First-principles data

With DFT-HSE06, we obtain for Ru on Ti's site in tetragonal SrTiO3 (I4/mcm) (charge 0, spin 1, about C1 symmetry, nucleus: Ti with 6 O at 1.87 to 2.04 Å, 3.92 Å from the atom with the most spin) (remark: hardly checked against measurements for such a metal; some of the distortion may be the host's own) a principal ⁴⁷Ti hyperfine value (smallest in size) of 0.81 MHz, a principal ⁴⁷Ti hyperfine value (middle in size) of 0.92 MHz, a principal ⁴⁷Ti hyperfine value (largest in size) of 0.96 MHz and a core-polarization part of the isotropic ⁴⁷Ti hyperfine coupling of 0.14 MHz.